Simulation summary

We ran DFT (r2SCAN) on ScPd (Pnma) and found that its electronic density of states at the Fermi level N(E_F) is 0.57 per eV per atom.
When LiBaAlBi2 (I-4m2) is calculated with r2SCAN+rVV10, the Ba quadrupolar coupling magnitude is 2.66 MHz, the highest-frequency Ba NQR line is 1.33 MHz, the principal EFG component V_zz at the Al site is 0.39 ×10²¹ V/m², the EFG asymmetry parameter η at the Al site is 0.00, the Al quadrupolar coupling magnitude is 1.37 MHz and the highest-frequency Al NQR line is 0.411 MHz.